r2SCAN+rVV10 run on clean AlN(10-10) slab, F atom (bonded to C, and to Al of the surface) of intact adsorbed hexafluorobutadiene, θ = 1.08 nm⁻² (remark: at best metastable, as a reacted form is lower) finished: fluorine–carbon bond length = 1.45 Å, F–Al bond length to the surface = 1.95 Å, vertical distance above the highest heavy atom of the adsorbate-free surface = 1.7 Å